amorphous Ga-Zn-O with Ga:Zn = 1:5, Zn atom (bonded to 4 O at 1.96 to 2.06 Å) (the 3rd highest in coupling of 3 such), quenched sample no. 4, free of defects by r2SCAN (remark: such values missed their lab check; a learned potential made the glass) → ⁶⁷Zn quadrupolar coupling constant C_Q 12.5 MHz, quadrupolar asymmetry parameter ηQ 0.77